First-principles data

Zn5Ag2Rh [I4/mmm, tetragonal] / r2SCAN / cell volume per atom: 14.5 Å³/atom